First-principles data

Crystal  System  Functional  Remark  Integrated absorption intensity A gained per cell, as for one IR line of equal height [km/mol]
α-cristobalite SiO2(101) slab bearing 4.9 single silanols (≡Si-OH) per square nanometer of surface  gain peak (mostly the O-H stretch of hydrogen-bonded OH bonded to Si) in the infrared difference spectrum (after less before, reacting groups only, field normal to the surface, 20 cm-1 line width) of the step Zr-O-H* + HfCl4 → Zr-O-HfCl3* + HCl (earlier: ZrCl4 binds at O-H and loses Cl as HCl, then H2O replaces the grafted group's Cl with OH, releasing HCl (three times)), cell area 1.6 nm²  r²SCAN+rVV10  not checked against measurements; the product may have lower forms  130